First-principles data

Formula	Symmetry	System	Theory	Calculated band gap [eV]
Ag2Al2STe3	Pc	P1 configuration, 42% heteroatomic pairs	hybrid DFT (HSE06)	1.82
octafluoronaphthalene (C10F8)	-	-	HSE06+D3(BJ)	4.01